Calculated properties

ordered Hf₀.₅Zr₀.₅O₂ (Pc), N_{O}-Y_{Zr} associate, polar orthorhombic phase, alternating Hf/Zr (001) layers, charge state +2, O site coordinated by 2 Hf (2.04–2.13 Å) and 1 Zr (2.17 Å) by r2SCAN (remark: such values missed their lab check) => initial-state ΔE_B(O 1s) w.r.t. perfect crystal (one atom at r = 3.8 Å from defect center, higher-valued of 2 site types at this r) 0.54 eV, O 1s XPS binding energy shift from the pristine host (initial-state approximation, one atom 4.0 Å away from the defect center) 0.17 eV, O 1s XPS binding energy shift from the pristine host (initial-state approximation, one atom 4.4 Å away from the defect center) 0.49 eV, O 1s XPS binding energy shift from the pristine host (initial-state approximation, one atom 4.6 Å away from the defect center) 0.51 eV
amorphous indium gallium zinc oxide with an atomic ratio of In:Ga:Zn = 3:2:1, O atom (bonded to 1 In, 1 Ga and 2 Zn; 2.73 Å from the defect) at an O vacancy with one H 2.9 Å away (charge -1; as H on metal; the missing O was bonded to 1 In, 1 Ga and 2 Zn; the metals nearest to the vacant site are Ga at 1.7 Å, In at 1.9 Å, Zn at 2.2 Å, Zn at 2.3 Å and In at 3.6 Å) by r2SCAN (remark: not checked against measurements; a learned potential made the glass; it may ionize in a larger cell; metals trap two of the electrons, and in HSE06 such forms are almost never as stable as charge +1; without the cell's charged background, about 0.2 eV higher per unit of positive charge; with the core hole its sign may differ) => O 1s XPS binding energy shift (initial-state approximation) referenced to the mean of all O sites in the defect-free film 0.12 eV, ΔE_B(O 1s, initial state) with respect to the same site in the defect-free cell -0.09 eV
AlN, Ti_{Al} center, charge -1, spin 1, about C3v symmetry, nucleus: Al with 4 N at 1.85 to 1.92 Å, 2.93 Å from the atom with the most spin, mean of 3 alike by r2SCAN on HSE06 geometries (remark: the sign means little, as η is near 1) => ²⁷Al C_Q -1.62 MHz
NiSi (Pnma), Ga–O complex, with Ga substituting for Si and O sitting off-center in the Ni vacancy,, MnP-type, supercell with 96 lattice sites by r2SCAN => Ga–O separation in the most stable configuration found 2.95 Å
the gas-phase dissociative ionization e⁻ + Zr(SiH3)(NMe2)3 → Zr(SiH3)(NMe2)2⁺ + NMe2 + 2 e⁻ by ωB97M-V//ωB97X-D3(BJ) (remark: not checked against measurements) => 0 K thermochemical threshold energy 9.83 eV
C (Fd-3m), Be on C's site next to Mg on C's site, in its lowest form at each charge by r2SCAN => relaxation volume for q = -2, E_F at the VBM 11.4 Å3, relaxation volume of the defect with charge -2, electron chemical potential at the CBM 9.7 Å3, gradient of formation energy against tensile biaxial strain, (001) plane, charge -2, p-type limit (E_F at VBM) -572 meV/%, rate of change of the formation energy with uniaxial-stress tensile strain along [110], q = -2, Fermi energy at the valence band edge, lowest value over orientations -361 meV/%, formation energy change per unit tensile strain under [110] uniaxial stress, highest value over orientations, q = -2, E_F at the valence band maximum -204 meV/%
HfSiO₄ (I4₁/amd), Cd_{Si} center by r2SCAN with HSE06 band edges + a polaron self-interaction correction (remark: may be too deep; the host's gap may be too narrow; the carriers probably lie mostly on the host's atoms) => (-1/-2) defect level above the top of the valence band 2.41 eV, (-1/-2) defect level below the bottom of the conduction band 4.83 eV
interstitial hydrogen in amorphous indium yttrium oxide (In:Y = 5:1), +1 charge state, OH with O bonded to In×3 (2.19/2.22/2.24 Å), d(H···O) = 1.55 Å to the next O by r2SCAN (remark: a learned potential made the glass; this method's wavenumbers just missed their lab check) => harmonic wavenumber of the O–H stretching mode 2710 cm⁻¹, interatomic distance of the O–H bond 1.015 Å, Bader net charge on hydrogen 0.61 e
amorphous indium gallium zinc oxide with an atomic ratio of In:Ga:Zn = 1:3:2, O atom (bonded to 1 In, 1 Ga and 1 Zn; 3.25 Å from the defect) at an O vacancy (charge +2; the missing O was bonded to 2 Ga; nearest metals Ga at 1.6 Å, Ga at 2.7 Å, Zn at 2.8 Å, Ga at 3.1 Å and In at 3.5 Å) by LAK on r2SCAN geometries (remark: such values missed their lab check; a learned potential made the glass; includes a lasting rearrangement of the glass) => ¹⁷O NMR quadrupolar coupling parameter C_Q 4.17 MHz
Ru segregant at the N-terminated Ir(111)/WC-type TaN(0001) coincidence interface, most favorable segregation site, 1 solute per 1.02 nm², supercell with 16:13 surface cells, rotation angle 13.9°, in-plane strains in TaN of 2.7% and 2.7% by r2SCAN (remark: an idealized interface, with no sites tried inside the TaN) => r_min(Ru–N) measured from the solute 1.95 Å, r_min(Ru–Ir) measured from the solute 2.57 Å, net Bader charge of the Ru solute 0.62 e, on-site moment of the Ru solute by Hirshfeld population analysis 0.00 μ_B, atomic volume of the Ru solute (Voronoi) 15.3 Å3
(0001)-oriented crystalline SiO₂ (α-quartz) with 9.7 geminal surface hydroxyls per nm², S atom (bonded to O and Si of the surface) of reacted atomic S (turned into HOS (with OH from the slab, on Si)), θ = 0.70 nm⁻² by r2SCAN on r2SCAN+rVV10 geometries (remark: other products may be lower) => Bader charge on S in the ground state -0.16 e, Bader charge on S in the core-hole state, including the charge of the hole 0.14 e, extra electrons in the adsorbate's Bader volumes with the core hole relative to the ground state (overestimate of charge transfer) 0.69
In-Ga-O in the amorphous phase (In:Ga at. ratio 3:1), O atom (of a hydroxyl; neighbours Ga at 1.94 Å (which has 4 O), In at 2.29 Å (5 O), In at 2.35 Å (6 O); H at 0.978 Å; 0.98 Å from the defect) at interstitial H (charge +1; as a hydroxyl; nearest metals Ga at 2.4 Å, In at 2.6 Å, In at 2.7 Å, In at 3.4 Å and In at 3.6 Å) by HSE06 on r2SCAN geometries (remark: such values missed their lab check; a learned potential made the glass) => ¹⁷O NMR quadrupolar coupling parameter C_Q -5.99 MHz, electric field gradient asymmetry parameter 0.65
elementary step MoF₆* → MoF₅* + F* on the Si termination of Mo₃Si(110) at 14.8 nm⁻² H precoverage, supercell area of 1.35 nm² by harmonic transition-state theory on r2SCAN+rVV10//rev-vdW-DF2 (remark: the same calculation in rev-vdW-DF2 missed its lab check on clean surfaces' barriers; may be too fast, as any rise to the separated fragments isn't counted) => log10 of the forward rate constant in s⁻¹ at 200 °C 8.9, log10 of the forward rate constant in s⁻¹ at 300 °C 9.5, log10 of the forward rate constant in s⁻¹ at 400 °C 10.0
NH₃* → NH₂* + H* on Ru(0001) at a MeCp precoverage of 1.9 nm⁻², supercell area of 1.59 nm² by harmonic transition-state theory on rev-vdW-DF2 (remark: this method missed its lab check on clean surfaces' barriers) => log10 of the forward rate constant in s⁻¹ at 200 °C 3.9, log10 of the forward rate constant in s⁻¹ at 300 °C 5.4, log10 of the forward rate constant in s⁻¹ at 400 °C 6.5, log10 of the reverse reaction rate per site in s⁻¹ at unit coverages and 300 °C 1.9
N-decorated O vacancy near the interface of amorphous HfO₂ on amorphous In₃GaZn₂O₈, 0.5 Å into the a-In₃GaZn₂O₈ from interface 2 by TASK (remark: one site in one model; shallow levels aren't counted; the defect moves or rebonds away from this site; includes a wider rearrangement of the stack; a more oxidized form may be more stable) => energetically favored charge state with the Fermi level at the top of the valence band of amorphous In₃GaZn₂O₈ 5 e
β-Ga2O3 (C2/m), Ca on Ga's site next to a vacancy of Ga, charge -1, spin 1/2, on the Ga site with 4 O at a mean 1.84 Å and the Ga site with 6 O at a mean 2.00 Å, about C1 symmetry, nucleus: Ca with 7 O at 2.16 to 2.83 Å, part of the defect, 2.37 Å from the atom with the most spin by DD-PBE0 on HSE06 geometries => calcium-43 NQCC -4.71 MHz, net spin within the atom's Voronoi cell 0.001 electrons
Si, Ti_{Si} center, charge state q = 0 by r2SCAN + T-matrix (remark: not checked against measurements) => frequency of the lowest phonon-scattering resonance, sharp or broad, determined from scattering phase shifts 2.9 THz
uncovered (111) face of aluminum, O atom (bonded to C and Si; O-C 1.44 Å, O-Si 1.61 Å; one of 2 alike) of intact adsorbed Si(OEt)4, θ = 0.91 nm⁻² by RPBE ΔSCF on r2SCAN+rVV10 geometries (remark: its lab check passed, but had no case like this; the hole is probably overscreened in this small cell) => O 1s binding energy (referenced to the Fermi level, calibrated to one measured line) 533.52 eV
CH₃CH(CH₃)OH* → CH₃CH(CH₂)OH* + H* on Rh(111) at a MeCp precoverage of 1.9 nm⁻², supercell area of 1.57 nm² by harmonic transition-state theory on r2SCAN+rVV10//rev-vdW-DF2 (remark: the same calculation in rev-vdW-DF2 missed its lab check on clean surfaces' barriers; the slab's lower magnetic state isn't used; may be too fast, as any rise to the separated fragments isn't counted) => log10 of the forward rate constant in s⁻¹ at 200 °C 6.8, log10 of the forward rate constant in s⁻¹ at 300 °C 7.8, log10 of the forward rate constant in s⁻¹ at 400 °C 8.5
amorphous indium gallium zinc oxide with an atomic ratio of In:Ga:Zn = 1:3:6, Zn atom (bonded to 4 O; 3.39 Å from the defect) (the lower in coupling of 2 such) at an O vacancy holding one H (charge -1; as H on metal; the missing O was bonded to 1 Ga and 2 Zn; nearest metals Ga at 1.8 Å, Zn at 1.9 Å, Zn at 2.5 Å, Ga at 2.9 Å and Zn at 3.4 Å) by HSE06 on r2SCAN geometries (remark: such values missed their lab check; a learned potential made the glass; it may ionize in a larger cell; metals trap two of the electrons, and in HSE06 such forms are almost never as stable as charge +1) => C_Q(⁶⁷Zn) 13.6 MHz
NH₂- and NH-covered beta-phase Si₃N₄(0001) (6.0 and 6.0 per nm², respectively), C atom (in a molecule with no bond to the surface; bonded to H and 2 C) of intact adsorbed 2,2,6,6-tetramethyl-3,5-heptanedione (enol), θ = 0.67 nm⁻² by r2SCAN ΔSCF on r2SCAN+rVV10 geometries (remark: its lab check passed, but had no case like this) => BE(C 1s) relative to E_vac of the surface prior to adsorption (single-line experimental calibration) 289.07 eV
hydroxylated m-HfO₂(001) at a bridging OH coverage of 7.6 nm⁻², O atom (bonded to C, and to Hf of the surface; accepting an H bond from O) of intact adsorbed hexafluoroacetylacetone (enol), θ = 0.95 nm⁻² by HSE06 ΔSCF on r2SCAN+rVV10 geometries (remark: not checked against measurements; at best metastable, as a reacted form is lower) => O 1s CLBE shift referenced to the O bonded to C in the free Hhfac molecule -2.42 eV
adsorbed HCOOH on Ir(111) (cyclopentadienyl precoverage 1.9 nm⁻²), supercell area of 1.61 nm² by rev-vdW-DF2 (remark: the layer has a lower arrangement that the search missed) => sum of net atomic Bader charges over the adsorbate -0.05 e, adsorption-induced work function change -0.19 eV, highest-frequency harmonic mode of the adsorbate 2976 cm⁻¹
interstitial H near the interface of amorphous Al2O3 on β-Ga2O3(-201), 0.2 Å into the β-Ga2O3 from interface 1, bonded to 1 O at charge +1, bonded to 3 Al at charge -1 by TASK (remark: one site in one model; a metastable level in HSE06; the same calculation in HSE06 missed its lab check) => (0/-1) trap energy level above the β-Ga₂O₃ valence band (E_T − E_V) 2.04 eV
GaN, Sn_{Ga}-V_{Ga} associate, most favourable atomic arrangement for each defect charge by HSE06 (remark: not checked against measurements) => lowest principal value of the defect elastic dipole, q = -2, Fermi energy at the valence-band maximum (expansion positive) 9.3 eV, middle eigenvalue of the elastic dipole tensor, charge state -2, E_F at the valence band maximum (positive for lattice expansion) 11.4 eV, largest principal value of the elastic dipole tensor in charge state -2 with the Fermi level at the VBM (positive for lattice expansion) 12.5 eV
W (Pm3̄n), vacancy-mediated Ge diffusion, on the W sublattice, in a pair with one W vacancy by optB86b-vdW on r2SCAN geometries (remark: the same calculation in r2SCAN missed its lab check on differences between solutes) => Q with thermal equilibrium vacancies 5.86 eV, diffusion activation energy at constant vacancy concentration 2.25 eV
monoclinic ZrO2 (P21/c), Au on Zr's site, charge +1, atom: O with 3 Zr at 2.07 to 2.14 Å, 2.9 Å from the defect by HSE06 ΔSCF on r2SCAN geometries (remark: such values missed their lab check) => ΔE_B(O 1s) relative to the same site in the perfect lattice -0.51 eV, O 1s XPS chemical shift vs. the mean of all oxygen sites in the defect-free crystal -0.26 eV
a-Si:H supercell of composition H₁₂Si₁₀₈ (hydrogen atomic fraction 10%), reaction Si-Si + CH3OH → Si-OCH3 + H-Si of one molecule with one Si-Si bond, representative site, bond length 2.38 Å, first shell of attacked Si: 4 Si, first shell of leaving Si: 4 Si at 96°, 110°, 131° to the bond by r2SCAN on r2SCAN+rVV10 geometries (remark: barely checked against measurements; a learned potential made the glass; other bonds change too; some cells of the glass have a lower form; probably about 0.2 eV too low, to judge by coupled cluster on molecules; the highest of 2 saddles) => E_TS (vs. free gas + empty glass) 3.26 eV
gaseous C2F5CN, name: pentafluoropropionitrile by G0W0@ωB97X-D3(BJ)//ωB97X-D3(BJ) (remark: not checked against measurements) => electron binding energy of occupied level 9, numbered downward from the highest with degenerate levels taken together 20.7 eV, electron binding energy of occupied level 10, numbered downward from the highest with degenerate levels taken together 21.1 eV, electron binding energy of occupied level 11, numbered downward from the highest with degenerate levels taken together 21.8 eV, electron binding energy of occupied level 12, numbered downward from the highest with degenerate levels taken together 22.4 eV, electron binding energy of occupied level 13, numbered downward from the highest with degenerate levels taken together 24.4 eV, electron binding energy of occupied level 14, numbered downward from the highest with degenerate levels taken together 27.1 eV
zinc-blende ZnS (F-43m), Cl on S's site next to a vacancy of Zn, charge -1, atom: Zn with 3 S at 2.30 to 2.32 Å and 1 Cl at 2.44 Å, 2.4 Å from the defect by r2SCAN => ground-state Bader charge of Zn 0.98 e, Δq_Bader(Zn) relative to the pristine bulk 0.04 e
non-passivated (112̄0) surface of 4H-SiC, surface Si atom (bonded to 3 C, and to O of the adsorbate; level with the adsorbate-free surface's top heavy atom) beside intact adsorbed acetic acid, θ = 0.93 nm⁻² by HSE06 ΔSCF on r2SCAN+rVV10 geometries (remark: at best metastable, as a reacted form is lower) => BE(Si 2p3/2) relative to E_vac of the surface prior to adsorption (single-line experimental calibration) 105.55 eV, XPS chemical shift of Si 2p3/2 from the substrate component -0.01 eV
ordered Mg₀.₅Zn₀.₅Se (P4̄m2), Ca_{Mg} center, alloy with ordered site occupancies by r2SCAN+rVV10 with HSE06 band edges => only stable charge state 0.00 e